r2SCAN+rVV10 gives a trigonal Ta2C (0001)/cubic BP (111)B stack, fit 2 a minimum interfacial distance of 2.39 Å and an interfacial dipole shift of -0.165 eV. r2SCAN+rVV10 predicts that a cubic Cu (110)/cubic K2Te (110) stack, fit 3 has a minimum interfacial distance of 2.69 Å and an interfacial dipole shift of 2.23 eV. r2SCAN+rVV10 gives a cubic NiAl (110)/hexagonal InGaO3 (0001) stack, fit 2 a minimum interfacial distance of 1.78 Å and an interfacial dipole shift of -0.966 eV. r2SCAN+rVV10 gives Pm-3n Nb3Ge(100) on Fm-3m NaF(100) a minimum interfacial distance of 2.21 Å and an interfacial dipole shift of 1.71 eV. r2SCAN+rVV10 predicts that a tetragonal RuO2 (110)/tetragonal ZrSiO4 (100) stack has a minimum interfacial distance of 2.18 Å and an interfacial dipole shift of -0.284 eV. r2SCAN+rVV10 predicts that an orthorhombic Zr3AlN (010)/cubic RuSi (110) stack has a minimum interfacial distance of 2.52 Å and an interfacial dipole shift of -1.36 eV. r2SCAN+rVV10 gives a hexagonal Hf (10-10)/orthorhombic AlGaN2 (110) [wurtzite (10-10)] stack, fit 2 a minimum interfacial distance of 2.03 Å and an interfacial dipole shift of -0.217 eV. r2SCAN+rVV10 gives a cubic Na2S (111)/cubic Si (111) stack a minimum interfacial distance of 2.24 Å. r2SCAN+rVV10 gives a rhombohedral ZnSnF6 (01-12)/rhombohedral InF3 (01-12) stack a minimum interfacial distance of 1.94 Å and an interfacial dipole shift of -0.0583 eV. r2SCAN+rVV10 gives a cubic Pt (100)/orthorhombic LaLuO3 (100) stack a minimum interfacial distance of 2.06 Å and an interfacial dipole shift of 1.94 eV. r2SCAN+rVV10 predicts that a cubic Pd (100)/cubic BaSnO3 (100) stack has a minimum interfacial distance of 2.16 Å and an interfacial dipole shift of 0.500 eV. r2SCAN+rVV10 gives Im-3m Nb(100) on Fm-3m CaF2(111), fit 3 a minimum interfacial distance of 2.26 Å and an interfacial dipole shift of 1.53 eV. r2SCAN+rVV10 gives an orthorhombic SrSi6N8 (110)/trigonal MgCl2 (0001) stack a minimum interfacial distance of 3.18 Å. r2SCAN+rVV10 gives Fm-3m VN(100) on F-43m GaN(100) a minimum interfacial distance of 1.69 Å and an interfacial dipole shift of -3.57 eV. r2SCAN+rVV10 gives C2/m CuAl(001) on Fm-3m CaS(100) a minimum interfacial distance of 2.46 Å and an interfacial dipole shift of 1.72 eV. r2SCAN+rVV10 gives P3221 SiO2(01-11) on P3121 GeO2(10-11) a minimum interfacial distance of 1.62 Å. r2SCAN+rVV10 predicts that a cubic C (110)/tetragonal CuAlTe2 (110) stack has a minimum interfacial distance of 1.98 Å. r2SCAN+rVV10 predicts that a hexagonal NbN (10-10)/4H SiC (10-10) stack has a minimum interfacial distance of 1.54 Å and an interfacial dipole shift of 1.17 eV. r2SCAN+rVV10 predicts that Fm-3m ScSb(100) on P-4m2 InGaP2(100) [zincblende (110)] has a minimum interfacial distance of 2.54 Å and an interfacial dipole shift of -0.727 eV. r2SCAN+rVV10 gives a cubic Co (110)/monoclinic HfO2 (10-1) stack a minimum interfacial distance of 1.87 Å and an interfacial dipole shift of 0.630 eV. r2SCAN+rVV10 predicts that a cubic HfMo2 (110)/orthorhombic YAlO3 (001) stack has a minimum interfacial distance of 2.01 Å and an interfacial dipole shift of 0.700 eV. r2SCAN+rVV10 gives an orthorhombic Nb2B3 (010)/tetragonal Ba2SnO4 (001) stack a minimum interfacial distance of 1.87 Å and an interfacial dipole shift of 3.30 eV. r2SCAN+rVV10 predicts that a tetragonal CoSn2 (110)/monoclinic ZnSiO3 (100) stack has a minimum interfacial distance of 2.23 Å and an interfacial dipole shift of 0.498 eV. r2SCAN+rVV10 gives P42/mnm RuO2(110) on Cmce KO(110) a minimum interfacial distance of 2.03 Å and an interfacial dipole shift of 2.83 eV.